DFT results

DFT (LDA) gives an α-In2Se3-type monolayer of In2Se2Te (Se-In-Se-In-Te from the bottom) (fixed-lattice uniform reversal, polar form with bottom tetrahedral metal) (remark: not checked against measurements; rough, as the gap is nearly or fully closed; the gap closes away from the polar form, so it's sensitive to the k-mesh) a switching barrier (from the polar form) of 66.73 meV per 5-atom cell and a switching barrier (back from the reversed form) of 63.29 meV per 5-atom cell.

DFT (LDA) predicts that a single layer of Al2Se3 adopting an α-In2Se3-type lattice (uniform polarization reversal at fixed lattice) (remark: not checked against measurements) has a switching barrier of 66.63 meV per 5-atom cell.